Computed values

Compound & System & Method & Remark & E$_{a}$(from adsorbed state, 250 °C) in the Arrhenius rate law [eV] & Base-10 logarithm of the unimolecular rate constant from the adsorbed state in s⁻¹ at 250 °C & lg(k$_{rev}$/s⁻¹), T = 250 °C & Decadic logarithm of the reaction probability per incident molecule at 250 °C \\
\hline
amorphous SiO$_{2}$ film surface with an areal OH density of 4.1/nm² & reaction [C2H3O2]* + Hf(MeCp)2Me2 → Me* + [C2H3O2]Hf(MeCp)2Me (Hf(MeCp)2Me2 = dimethylbis(methylcyclopentadienyl)hafnium) at a full inhibitor layer of acetic acid (bound by AcOH + OH* → C2H3O2* + H2O; 3.4 per nm²), supercell area 1.45 nm², p$_{gas}$ = 10 Pa & transition-state theory on HSE06-D3(BJ)//r²SCAN+rVV10 & not checked against measurements; an unconfirmed saddle; one patch of a glass that a learned potential made; the slab has a lower form; with estimated vibrations & 1.53 & -2.4 & -7.0 & -12.7 \\